First-principles data

Calculations on trigonal Hg3SiSe2F6 (P-3m1, trigonal) with r2SCAN+rVV10 (remark: has imaginary modes) yield a most negative phonon frequency of -55 cm⁻¹, a maximum phonon frequency of 756 cm⁻¹ and a maximum ωLO(Γ) of 756 cm⁻¹.

Calculations on triclinic PdSi3P2 (P1, triclinic) with r²SCAN (remark: signs depend on the cell's orientation) yield a piezoelectric matrix element e11 (stress-charge form) of 0.06 C m⁻², a piezoelectric matrix element e12 (stress-charge form) of 0.02 C m⁻², a piezoelectric matrix element e13 (stress-charge form) of 0.01 C m⁻², a piezoelectric matrix element e14 (stress-charge form) of -0.05 C m⁻², a piezoelectric matrix element e15 (stress-charge form) of 0.05 C m⁻² and a piezoelectric matrix element e16 (stress-charge form) of -0.19 C m⁻².

With r2SCAN with spin–orbit coupling, we obtain for holes in rhombohedral Ba3(PO4)2 (tribasic barium phosphate) (R-3m, rhombohedral) a maximum power factor divided by relaxation time at 300 K of 13 ×10¹⁰ W/(m K² s), a maximum power factor divided by relaxation time at 600 K of 20 ×10¹⁰ W/(m K² s) and a maximum power factor divided by relaxation time at 900 K of 20 ×10¹⁰ W/(m K² s).

With HSE06 with spin–orbit coupling, we obtain for electron carriers in monoclinic Ba2Ca(PO4)2 (C2/m, monoclinic) a thermopower at 300 K for a doping level of 1e+18 cm⁻³ of -442 uV/K, a thermopower at 300 K for a doping level of 1e+19 cm⁻³ of -249 uV/K, a thermopower at 300 K for a doping level of 1e+20 cm⁻³ of -89 uV/K and a thermopower at 300 K for a doping level of 1e+21 cm⁻³ of -22 uV/K.